{"compound": "H abstraction step Mo((CH3)3CN)2Cl2* → Mo(CH3C(CH2)(CH3)N)((CH3)3CN)Cl2* + H* on molybdenum(110) at an Al precoverage of 14.3 nm⁻²", "system": "simulation cell of 1.75 nm² in the surface plane", "method": "harmonic transition-state theory on optB88-vdW//rev-vdW-DF2", "remark": "the same calculation in rev-vdW-DF2 missed its lab check on clean surfaces' barriers; may be too fast, as any rise to the separated fragments isn't counted", "log10 of the probability of reaction per surface impingement from the gas at 300 °C": 0.0}
{"compound": "the reaction CH3OH* → CH3O* + H* on Ru(10-15) precovered with 1.2 dmpd per nm²", "system": "1.69 nm² cell, dmpd: 2,4-dimethylpentadienyl", "method": "harmonic transition-state theory on optB88-vdW//rev-vdW-DF2", "remark": "the same calculation in rev-vdW-DF2 missed its lab check on clean surfaces' barriers; any barrier to entering the layer is left out", "common logarithm of the reaction probability per surface collision from the gas phase at 300 °C, layer blocking not included": 0.0}